Calculated properties

Y3MgIr3Zn2 (Amm2, No. 38) by DFT-r2SCAN -> CIELAB lightness L* 80, CIELAB a* 2, CIE 1976 b* coordinate 0.00, C* (CIELAB color) 2
La4RuBi2 (I4/mmm, No. 139) by r2SCAN+rVV10 -> average net Bader charge per La atom 1.27 e, average net Bader charge per Ru atom -1.60 e, average net Bader charge per Bi atom -1.74 e
C12H17ClO3 (P-1, No. 2) by r2SCAN+rVV10 -> Cl 3p orbital occupancy per atom 5.2, occupied Cl 3p band center relative to the valence band maximum -2.26 eV
MnAgAu2 (I-4m2, No. 119) by DFT-r2SCAN -> magnitude of the Mn spin magnetic moment with spin-orbit coupling 4.33 Bohr magnetons
BaW2O4(PO4)2 (P21/c, No. 14) by DFT-r2SCAN -> Ba-site Vzz 9.94 ×10²¹ V/m², asymmetry parameter of the electric field gradient at Ba 0.61, magnitude of the Ba quadrupole coupling constant 56.7 MHz, highest nuclear quadrupole resonance frequency of barium 30.1 MHz, W-site Vzz -22.9 ×10²¹ V/m², asymmetry parameter of the electric field gradient at W 0.56
RbPSe3 (P3121, No. 152) by r2SCAN+rVV10 -> Pugh ratio (K/G) 2.27, speed of sound (longitudinal) 2.66 km s⁻¹, vt 1.40 km s⁻¹, average sound speed v_avg 1.56 km s⁻¹, Debye temperature (ΘD) 150 K, minimum lattice contribution to the thermal conductivity 0.32 W/(m·K)
C6H14O5 (P21, No. 4) by DFT-HSE06 -> calculated band gap Eg 7.17 eV
LaPt2Al (P63/mmc, No. 194) by DFT-r2SCAN -> bare Drude plasma energy 4.74 eV, minimum unscreened ħω_p over polarizations 4.34 eV, lowest plasmon energy ħω_pl 12.51 eV, quasi-static Q_LSPR (−ε1/ε2) at 633 nm 0.33, solar absorptance of an opaque sample 41 %, VLT (10 nm film) 41 %